First-principles data

crystal	symmetry	functional	static k value
AlCdBO4	I-4	r2SCAN	7.5
BeLi2F4	Ama2	r²SCAN+rVV10	3.2
AsPS3	C2	r²SCAN+D4	8.0
CdZnSe4C4N4	I-4	r2SCAN	4.8
NbO5P	P4/n	r2SCAN	11.1
RbGeCl3	R3c	r²SCAN+rVV10	8.9
AgCNO	Cmcm	r²SCAN+rVV10	8.8
NbO4Cl	P21	r²SCAN+rVV10	36.3